With RPBE//r2SCAN+rVV10, we obtain for the etch reaction ZrF4(s) + 2 NH3(g) → ZrF4(NH3)2(g) of bulk crystalline ZrF₄ [C2/c] (remark: only r2SCAN+rVV10 has a lab check's verdict) an overall reaction energy per atom removed of -0.77 eV.
Calculations on the gas-phase reaction SnH2(CO) → SnH2 + CO with a collision-limit estimate on CCSD(T)//PBE0-D3(BJ) (remark: not checked against measurements; at the collision or kT/h limit) yield a log10 of an upper bound on the high-pressure rate constant in s⁻¹ (400 °C) of 13.1.
With PBEsol ΔSCF on r2SCAN+rVV10 geometries, we obtain for a C atom (in C3H9Si; bonded to 3 H and Si; one of 3 alike) of the adsorbed product of the step O-H* + SiMe3(NMe2) → O-SiMe3* + HNMe2 on hydroxylated rutile SnO2(110), with 4.7 terminal OH and 4.7 bridging OH per nm² (θ = 0.78 nm⁻²) (remark: its lab check passed, but had no case like this; the product may have lower forms) a core-level C 1s binding energy (from the vacuum level of the adsorbate-free surface, calibrated to one measured line) of 288.89 eV.
Calculations on an In atom (with a share of the trapped electrons; neighbours O at 2.09, 2.25 and 2.32 Å; H at 2.21 Å; nearest metal In at 2.88 Å; 1.92 Å from the defect) at an O vacancy holding one H (charge -1; as H on metal; the missing O was bonded to 3 In; nearest metals In at 1.9 Å, In at 2.2 Å, In at 2.4 Å, In at 2.5 Å and Ga at 3.6 Å) in a-In–Ga–Zn–O with cation ratio In:Ga:Zn = 5:1:6 with r2SCAN (remark: not checked against measurements; a learned potential made the glass; it may ionize in a larger cell; metals trap two of the electrons, and in HSE06 such forms are almost never as stable as charge +1; includes a lasting rearrangement of the glass; without the cell's charged background, about 0.2 eV higher per unit of positive charge; with the core hole its sign may differ) yield an initial-state In 1s binding-energy shift (relative to its element's mean in the defect-free film) of 0.59 eV and an initial-state In 1s binding-energy shift (relative to the same atom without the defect) of 0.68 eV.
Calculations on bulk tetragonal (P42/nmc) Hf0.5Zr0.5O2 (ordered alloy, clamped to the polar phase's lattice in its (100) plane, pseudocubic indices, fourfold axis in the plane along the polar phase's long axis) with PBEsol on r2SCAN+rVV10 geometries (remark: not checked against measurements) yield an energy relative to the polar phase at that lattice of 60 meV per formula unit.
Calculations on off-center substitutional F at the Ni site in nickel monosilicide [Pnma] with r2SCAN (remark: not checked against measurements) yield a formation energy relative to that of F's most stable site (extreme Ni-rich limit, where a native defect costs no energy) of 2.23 eV, a formation energy relative to that of F's most stable site (extreme Si-rich limit, where a native defect costs no energy) of 0.00 eV and a formation energy relative to that of F's most stable site (chemical potentials midway between their two extremes) of 0.12 eV.
Calculations on La substituting for B (LaB) in h-boron nitride [P6₃/mmc] with r2SCAN+rVV10 with HSE06 band edges (remark: a further charge may be stable) yield a highest stable charge of 1 e and a lowest stable charge of -1 e.
Calculations on the gas-phase reaction SnEt → Sn + Et with CCSD(T)//PBE0-D3(BJ) (remark: spin-orbit coupling is treated only roughly) yield a bond dissociation enthalpy at 298 K of 173.5 kJ/mol.
With PBEsol, we obtain for the band of the rock of CH3 bonded to C (mixed with the wag of CH2 bonded to C and Si; one mode per cell) at the reacting site after the step O-H* + Si(nPr)(OMe)3 → O-Si(nPr)(OMe)2* + MeOH on α-cristobalite SiO2(101) with 4.9 single silanols per nm² (1.6 nm² cell) (remark: such values missed their lab check in r2SCAN+rVV10; the product may have lower forms) a harmonic wavenumber of 998 cm-1.
With r2SCAN, we obtain for complex of one oxygen vacancy and 2 hydrogen atoms near the a-Al₂O₃/a-InGaZnO₄ interface (in the amorphous Al₂O₃, 0.4 Å away from interface 2) (remark: one site in one model; one charge is only metastable; the same calculation in HSE06 missed its lab check) a transition level above valence band of amorphous InGaZnO4 (+2/0) of 2.70 eV.
With DD-r2SCAN, we obtain for the S–Ni complex (S(Si)–Niᵢ) in elemental silicon (spin magnetic moments of 1 and 0 μB in charge states +1 and 0, respectively, metastable in charge state +1) (remark: it has rearranged away from the named sites; such values missed their lab check) a vertical emission energy if radiative (electron capture at charge +1) of 0.48 eV, a vertical photoionization energy (electron release from charge 0) of 0.87 eV, a vertical emission energy if radiative (hole capture at charge 0) of 0.28 eV and a vertical photoionization energy (hole release from charge +1) of 0.67 eV.
Calculations on the reaction N-H* + SiH3Cl → N-SiH3* + HCl on amorphous Si₃N₄ surface with 4.3 NH₂ nm⁻² and 4.3 NH nm⁻² (in-plane cell area 1.16 nm², pressure of the gas 10 Pa) with transition-state theory on optB88-vdW//r2SCAN+rVV10 (remark: r2SCAN+rVV10 missed its lab check on sticking probabilities; its edge-sharing tetrahedra may be unusually reactive; one patch of a glass that a learned potential made; the adsorbed by-product has given its proton to another atom; the slab has a lower form) yield a log10 of the reverse rate constant in s⁻¹ (250 °C) of 5.5.
Calculations on the reaction CO* → C* + O* on Si-terminated hexagonal MoSi2(10-11) with optB88-vdW//rev-vdW-DF2 (remark: the same calculation in rev-vdW-DF2 missed its lab check) yield an activation barrier from the adsorbed reactant of 1.06 eV and an energy of the transition state relative to the gas-phase reactant of -0.28 eV.
With binary-encounter-Bethe (BEB) theory on Hartree-Fock orbitals with an ωB97M-V threshold, we obtain for gaseous Ti(NEt2) (name: (diethylamido)titanium) (remark: not checked against measurements; its ionization threshold is unsure; Hartree-Fock's electronic state may differ from DFT's; a ground state's spin is unsure) a total electron-impact ionization cross section at 8 eV of 1.12 Å², a total electron-impact ionization cross section at 10 eV of 2.07 Å², a total electron-impact ionization cross section at 12 eV of 3.04 Å², a total electron-impact ionization cross section at 15 eV of 4.77 Å², a total electron-impact ionization cross section at 20 eV of 8.29 Å² and a total electron-impact ionization cross section at 30 eV of 13.2 Å².
With r2SCAN, we obtain for a Zn atom (bonded to 4 O; 3.99 Å from the defect) at an O vacancy (charge +2; the missing O was bonded to 1 In and 3 Zn; nearest metals Zn at 2.0 Å, Zn at 2.3 Å, In at 2.6 Å, Zn at 2.7 Å and Zn at 3.3 Å) in In-Zn-O in the amorphous phase (In:Zn at. ratio 1:3) (remark: such values missed their lab check; a learned potential made the glass) a quadrupole coupling C_Q of ⁶⁷Zn of 21.0 MHz and a field-gradient asymmetry η of 0.53.
With B2GP-PLYP-D3(BJ)//ωB97X-D3(BJ), we obtain for the gas-phase ion-pair formation e⁻ + GaCl3(py) → GaCl2(py)⁺ + Cl⁻ + e⁻ (py: pyridine) (remark: not checked against measurements) a thermochemical threshold energy at 0 K of 6.98 eV.
Calculations on the etch step HBr(g) → Br (on 1 Mo) + H (on 2 Mo) (HBr splitting its H-Br bond, starting over Mo and S) on monolayer MoS2, with one top S in 16 missing (1.40 nm² cell) with transition-state theory on rev-vdW-DF2//r2SCAN+rVV10 (remark: not checked against measurements) yield a log10 of the rate of crossing the barrier in s⁻¹ (from the gas at 1 Torr, per free site, 25 °C) of 0.3, a log10 of the rate of crossing the barrier in s⁻¹ (from the gas at 1 Torr, per free site, 250 °C) of 1.5, a log10 of the rate of crossing the barrier in s⁻¹ (from the gas at 1 Torr, per free site, 600 °C) of 2.4, a log10 of the rate constant of crossing the barrier in s⁻¹ (from the adsorbed state, 25 °C) of 5.8, a log10 of the rate constant of crossing the barrier in s⁻¹ (from the adsorbed state, 250 °C) of 8.7 and a log10 of the rate constant of crossing the barrier in s⁻¹ (from the adsorbed state, 600 °C) of 10.2.
With r2SCAN, we obtain for palladium [Fm-3m] (under (111)[1-10] shear, all other stress components relaxed) (remark: a lower, probably false magnetic state was set aside) a stiffness of the softest long-wavelength acoustic wave (at 15.8% shear strain) of 7.0 GPa.
Calculations on the band of the bend of OH bonded to two Zn (the 2nd highest in wavenumber of 3 such; one mode per cell) on amorphous InGaZnO4 with 6.9 OH per nm² (1.2 nm² cell) with PBEsol (remark: not checked against measurements; one small patch, and a learned potential made the glass) yield an infrared intensity (per cell, field normal to the surface) of 19 km/mol.
With rev-vdW-DF2//r2SCAN+rVV10, we obtain for the etch step *AlF + *N + HF(g) + H2O(g) → *AlF-F + *N-H + H2O(g) (HF splitting its H-F bond over AlF and N, with H2O as the proton's relay) on AlN(10-10), with one F on each top Al and one H on each top N (0.93 nm² cell) (remark: not checked against measurements; a better way to the gas may need less) a desorption energy of the gaseous product of 0.60 eV.
With PBEsol on HSE06 geometries, we obtain for the O self-interstitial (Oᵢ) in monoclinic zirconium(IV) oxide (charge +1, spin 1/2, about C1 symmetry, nucleus: Zr with 7 O at 2.07 to 2.27 Å, 3.25 Å from the atom with the most spin) (remark: this charge is never the stable one; the isotropic part is numerically unsure by about 3 MHz; the isotropic part lacks core polarization) an isotropic ⁹¹Zr hyperfine coupling a of 3.25 MHz.
With transition-state theory on rev-vdW-DF2//r2SCAN+rVV10, we obtain for the reaction RuCp2 → Ru(C5H5)* + C5H5* (RuCp2 = bis(cyclopentadienyl)ruthenium) on bare Pt(111) surface (in-plane cell area 1.07 nm², pressure of the gas 10 Pa) (remark: this method missed its lab check on sticking probabilities; a higher saddle may lie on the way; crowded by its periodic images; its electronic state is in doubt; the adsorbed molecule has a nearly broken bond) a Arrhenius activation energy of the reaction from the adsorbed state (250 °C) of 0.22 eV and a log10 of the rate constant of the reaction from the adsorbed state in s⁻¹ (250 °C) of 11.6.
With scalar-relativistic r2SCAN, we obtain for a single gas-phase pair of neutral Cd and La atoms (in the lowest electronic state located) an energy of the next electron configuration found above the lowest (2.6 Å apart) of 0.37 eV, an energy of the next electron configuration found above the lowest (2.8 Å apart) of 0.27 eV and an energy of the next electron configuration found above the lowest (3 Å apart) of 0.17 eV.
With RPBE//rev-vdW-DF2, we obtain for the dissociation of adsorbed CH₃N(CH₂)CH₂CH₂N(CH₃)CH₃ into adsorbed CH₃N(CH)CH₂CH₂N(CH₃)CH₃ and H on the Al/Ni-terminated NiAl(110) surface (remark: not checked against measurements) a reaction energy (each species adsorbed separately) of 0.36 eV.